DFT results

Task: estimate the rev-vdW-DF2 result for CuI* on Al/Cu-terminated θ-CuAl2(101).
Answer: minimum adsorbate–surface Cu–Al distance 2.42 Å, nearest-neighbour distance from adsorbate Cu to surface Cu 2.53 Å, minimum adsorbate–surface I–Al distance 2.70 Å and Cu–I bond length in the adsorbate 2.72 Å